Computed values

## Ta2Fe2Te5Se (No. 6)
rev-vdW-DF2 results
remark: doubtful: it includes the strain energy of another functional's geometry
enthalpy of mixing ΔH_mix from the P21/m end members FeTaTe3 and FeTaSe3: 5.246 meV per atom